At the PBE+D3(BJ) level, a 2D form of MoWS3Se [Cm] (1L) shows a cleaving energy of 0.56 J/m².
At the r2SCAN level, CdZnPb10Te12 [C2/m] shows a theoretical energy gap of 0.46 eV.
At the LDA level, the (100) surface of InPd2As [Pmn21] (5.3 Å slab) shows a mean density of states in a window of roughly ±0.2 eV centred on EF of 0.433 states/eV per atom.
At the rVV10 level, MoWTe3S [P3m1] shows a ρ_calc of 7.904 g/cm³, an average distance from each atom to its closest neighbor of 2.664 Å, a cell length a of 3.492 Å, a lattice parameter c of 13.82 Å, a mean separation ⟨d⟩ between tellurium and its 3 closest neighbors of 2.754 Å and a mean separation ⟨d⟩ between sulfur and its 3 closest neighbors of 2.490 Å.